Calculated properties

compound & symmetry & method & calculated band gap E$_g$ [eV] \\
\hline
HgZn$_2$SeS$_2$ & Cmc2$_1$, #36 & r2SCAN+rVV10 & 1.3 \\